{"compound": "CaNd2ZrN4", "space_group": "Fmm2", "method": "DFT-r2SCAN", "remark": "4f moments left out", "net magnetic moment μ [Bohr magnetons per atom]": 0.00}
{"compound": "NaSi2P3", "space_group": "Cc", "method": "r²SCAN+rVV10", "net magnetic moment μ [Bohr magnetons per atom]": 0.00}
{"compound": "LiLuTeS", "space_group": "P3m1", "method": "r²SCAN+rVV10", "net magnetic moment μ [Bohr magnetons per atom]": 0.00}
{"compound": "NbTe3", "space_group": "P21/m", "method": "optB86b-vdW", "net magnetic moment μ [Bohr magnetons per atom]": 0.00}
{"compound": "Sr2YNbO6", "space_group": "Fm-3m", "method": "r²SCAN+rVV10", "net magnetic moment μ [Bohr magnetons per atom]": 0.00}
{"compound": "cobalt blue (CoAl2O4)", "method": "DFT-r2SCAN", "net magnetic moment μ [Bohr magnetons per atom]": 0.00}
{"compound": "Zr6ON5", "space_group": "C2/m", "method": "DFT-r2SCAN", "net magnetic moment μ [Bohr magnetons per atom]": 0.00}
{"compound": "Th3AsN3", "space_group": "R-3", "method": "DFT-r2SCAN", "net magnetic moment μ [Bohr magnetons per atom]": 0.00}